initially bare wurtzite ZnO(10-10) with 1.5 O/nm² each replaced by 2 Br, 1.34 nm² surface cell; RPBE//r²SCAN+rVV10 (remark: a rebuilt layer, which a real surface needn't reach); shift of the vacuum level from the unmodified surface (against the potential deep in the slab) 0.08 eV
rearranged, initially bare monoclinic ZrO2(001) surface at an adsorbed HBr coverage of 2.8 nm⁻², 1.07 nm² surface cell; HSE06//r²SCAN+rVV10 (remark: a rebuilt layer, which a real surface needn't reach); shift of the vacuum level from the unmodified surface (against the potential deep in the slab) 0.10 eV
rearranged bare β-Si3N4(0001) after HF adsorption to a coverage of 0.7 nm⁻², 1.50 nm² surface cell; rev-vdW-DF2//r²SCAN+rVV10; shift of the vacuum level from the unmodified surface (against the potential deep in the slab) -0.19 eV
initially bare a-HfO2 with 15.1 HF adsorbed per nm², 1.20 nm² surface cell; rev-vdW-DF2//r²SCAN+rVV10 (remark: a rebuilt layer, which a real surface needn't reach; one patch of a glass that a learned potential made); shift of the vacuum level from the unmodified surface (against the potential deep in the slab) 0.06 eV
H-passivated Ge(111) (one H per top Ge atom) in which 0.8 H/nm² have been swapped for Cl, 1.25 nm² surface cell; rev-vdW-DF2//r²SCAN+rVV10 (remark: r2SCAN+rVV10 missed its lab check on level shifts); shift of the vacuum level from the unmodified surface (against the potential deep in the slab) 0.30 eV
initially bare GaN(10-10), after replacing 2 N by 3 O at 6.1 places per nm², 0.99 nm² cell; HSE06//r²SCAN+rVV10; shift of the vacuum level from the unmodified surface (against the potential deep in the slab) 2.22 eV
HF-adsorbed anatase TiO2(001) (3.1 HF/nm², initially bare), 1.28 nm² surface cell; rev-vdW-DF2//r²SCAN+rVV10 (remark: a rebuilt layer, which a real surface needn't reach; the starting surface has a lower form); shift of the vacuum level from the unmodified surface (against the potential deep in the slab) 0.58 eV
rearranged OH-terminated amorphous Al2O3 with 3.6 OH/nm² replaced by Cl, 1.11 nm² surface cell; rev-vdW-DF2//r²SCAN+rVV10 (remark: a rebuilt layer, which a real surface needn't reach; one patch of a glass that a learned potential made); shift of the vacuum level from the unmodified surface (against the potential deep in the slab) 2.43 eV
initially bare GaAs(110), after adsorbing 8.9 H per nm², 1.35 nm² cell; RPBE//r²SCAN+rVV10 (remark: r2SCAN+rVV10 missed its lab check on level shifts); shift of the vacuum level from the unmodified surface (against the potential deep in the slab) -0.11 eV
α-quartz SiO2(10-10) with 7.6 vicinal silanols per nm², after replacing 0.8 OH per nm² by Cl, 1.31 nm² surface cell; RPBE//r²SCAN+rVV10; shift of the vacuum level from the unmodified surface (against the potential deep in the slab) 0.07 eV
initially bare tetragonal SrTiO3(001), SrO-ended, after replacing 2.5 O per nm² by S, 1.21 nm² surface cell; RPBE//r²SCAN+rVV10; shift of the vacuum level from the unmodified surface (against the potential deep in the slab) 1.81 eV
Si(100)(2×1)-Br (one Br atop each dimer atom) with 1.7 F per nm² substituted for Br, 1.18 nm² surface cell; r²SCAN+rVV10 (remark: this method missed its lab check on level shifts); shift of the vacuum level from the unmodified surface (against the potential deep in the slab) 0.14 eV